{"formula": "hexagonal GaN", "case": "Ti in an interstitial position, charge +2, spin 1, about C3v symmetry, nucleus: Ga with 4 N at 1.94 to 1.97 Å, 4.08 Å from the atom with the most spin, mean of 3 alike", "xc": "PBEsol on HSE06 geometries", "e²qQ/h for ⁶⁹Ga [MHz]": 13.6, "spin-up minus spin-down electron count in the atom's Voronoi cell [electrons]": 0.004}
{"formula": "beta-Ga2O3", "sg": "C2/m", "case": "Cr on Ga's site, charge +1, spin 1, on the Ga site with 6 O at a mean 2.00 Å, about Cs symmetry, nucleus: Ga with 4 O at 1.82 to 1.89 Å, 3.32 Å from the atom with the most spin, mean of 2 alike", "xc": "r²SCAN on HSE06 geometries", "e²qQ/h for ⁶⁹Ga [MHz]": 22.6, "spin-up minus spin-down electron count in the atom's Voronoi cell [electrons]": 0.004}
{"formula": "InGaZnO4", "sg": "P2/m", "case": "vacancy of In next to a vacancy of O, Ga and Zn ordered in rows, charge 0, spin 1/2, on the In site with 6 O at a mean 2.19 Å and the O site with 3 In and 1 Zn at a mean 2.12 Å, about Cs symmetry, nucleus: Ga with 5 O at 1.86 to 2.22 Å, 4.61 Å from the atom with the most spin, mean of 2 alike", "xc": "PBEsol on HSE06 geometries", "e²qQ/h for ⁶⁹Ga [MHz]": -10.6, "spin-up minus spin-down electron count in the atom's Voronoi cell [electrons]": 0.000}